DFT results

| compound | case | theory | remark | surface segregation energy from a substitutional site in bulk Cu, solute left at its as-cleaved site (negative if bound) [eV] |
|---|---|---|---|---|
| S solute atom at the [1-10]-axis Σ11 symmetric tilt CSL boundary on the (113) plane of fcc Cu | one solute atom per 0.85 nm² | r2SCAN | not checked against measurements | -2.18 |